Simulation summary

a-Al2O3 (7.2 OH/nm²), reaction O-H* + GeH4 → O-GeH3* + H2, 10 Pa gas pressure, 1.11 nm² cell | transition-state theory on HSE06-D3(BJ)//r²SCAN+rVV10 (remark: r2SCAN+rVV10 missed its lab check on sticking probabilities; a higher saddle may lie on the way; a lower path may exist; one patch of a glass that a learned potential made; other bonds change too; the slab has a lower form) | log10 of the reverse rate constant in s⁻¹ (250 °C): -4.8 | log10 of the reaction probability per collision (250 °C): -15.5
dried a-SiO2 with strained, exposed Si sites and 1.4 free OH/nm², reaction MoO2Cl2 → MoO2Cl2* (in which the surface's O-Si bond parts) at a full inhibitor layer of aniline (bound by aniline → C6H6N* + H*; 1.4 per nm²), less one molecule per cell,, 10 Pa gas pressure, 1.45 nm² cell | transition-state theory on HSE06-D3(BJ)//r²SCAN+rVV10 (remark: not checked against measurements; an unconfirmed saddle; one patch of a glass that a learned potential made; the slab has a lower form; with estimated vibrations) | log10 of the reverse rate constant in s⁻¹ (400 °C): 0.8
a-TiO2 (4.1 OH/nm²), reaction O-H* + MoCl5 → O-MoCl4* + HCl at a full inhibitor layer of bis(dimethylamino)dimethylsilane (bound by SiMe2(NMe2)2 + H* → SiC4H12N* + C2H7N; 2.0 per nm²), 10 Pa gas pressure, 1.46 nm² cell | transition-state theory on r²SCAN+rVV10 (remark: not checked against measurements; one patch of a glass that a learned potential made; with estimated vibrations) | log10 of the reverse rate constant in s⁻¹ (400 °C): 10.5 | log10 of the reaction probability per collision (400 °C): -1.7
TiN (100), bare, reaction MoCl5 → MoCl4* + Cl* at a full inhibitor layer of pivalic acid (bound by tBuCOOH → C5H9O2* + ½ H2; 3.9 per nm²), 10 Pa gas pressure, 1.78 nm² cell | transition-state theory on r²SCAN+rVV10 (remark: not checked against measurements; a product has no bond to the surface, and might desorb; an unconfirmed saddle; each molecule is taken to wait as the bound ion; the reference layer relaxed to a lower form; with estimated vibrations) | log10 of the reverse rate constant in s⁻¹ (400 °C): -0.5